Calculated properties

HSE06 predicts that a nearest-neighbor O_i–O_i pair in polar orthorhombic hafnia (Pca21) (ground-state configuration in each charge state) (remark: not checked against measurements) has a relaxation volume of the defect with charge -2, electron chemical potential at the VBM of 14.3 Å³, an Ω_rel for q = -2 with EF at the conduction-band minimum of 11.4 Å³, a slope of defect formation energy vs. (001) biaxial tensile strain, charge state -2, Fermi level at VBM of -70 meV/% and a dE^f/dε under [100] uniaxial tension, charge state -2, EF = EV of 19 meV/%. transition-state theory on r2SCAN+rVV10 predicts that the reaction O-H* + HfCp2Cl2 → O-Hf(C5H5)Cl2* + CpH (HfCp2Cl2 = dichlorobis(cyclopentadienyl)hafnium) at a full inhibitor layer of acetic acid (bound by AcOH + OH* → C2H3O2* + H2O; 3.4 per nm²), less one molecule per cell, on amorphous SiO2 with 4.1 OH per nm² (1.45 nm² cell, gas at 10 Pa) (remark: not checked against measurements; one patch of a glass that a learned potential made; the slab has a lower form; with estimated vibrations) has a log₁₀ of the net reaction rate per surface site (s⁻¹) at 150 °C, side reactions ignored of -12.5, a log₁₀ of the net reaction rate per surface site (s⁻¹) at 250 °C, side reactions ignored of -10.7 and a log₁₀ of the net reaction rate per surface site (s⁻¹) at 350 °C, side reactions ignored of -9.5. RPBE//rev-vdW-DF2 predicts that CNH(ads) → CN(ads) + H(ads) on the Co(0001) surface has an activation barrier relative to the adsorbed reactant of 0.89 eV. RPBE//rev-vdW-DF2 gives the reaction Hdmap* → dmap* + H* on Al/Ni-terminated NiAl(110) (Hdmap: 1-dimethylamino-2-propanol, dmap: 1-dimethylamino-2-propoxide) (remark: not checked against measurements) a ΔE_rxn (species adsorbed separately) of -0.14 eV.